{"compound": "Ta2CN", "space_group": "No. 123", "system": "(110) surface", "method": "r²SCAN", "work function φ [eV]": 3.53}
{"compound": "Cs2Mg2(SO4)3", "space_group": "P213", "method": "HSE06", "calculated energy band gap [eV]": 7.83}
{"compound": "NiMo(BO3)2", "space_group": "No. 148", "method": "r2SCAN+U", "volume per atom [Å^3/atom]": 9.3}
{"compound": "La2YGa2Al3O12", "space_group": "No. 142", "method": "r²SCAN", "magnetic moment [μB/atom]": 0.00}
{"compound": "BeSi3As2", "space_group": "No. 119", "method": "r²SCAN", "magnetic moment [μB/atom]": 0.00}
{"compound": "cubic germanium telluride", "method": "HSEsol", "calculated energy band gap [eV]": 0.33, "experiment": "GeTe (amorphous): optical gap = 0.7 eV (298 K, Tauc gap)"}
{"compound": "BaHo2PtO5", "space_group": "No. 62", "method": "r²SCAN", "ρ [g cm⁻³]": 9.54}
{"compound": "AuGa5Te8", "space_group": "P-42m", "system": "temperature: 600, bands: hse06, carriers: holes, doping: 19", "method": "strained cells' stresses (r2SCAN+rVV10)", "longitudinal elastic modulus (AMSET input) [GPa]": 65}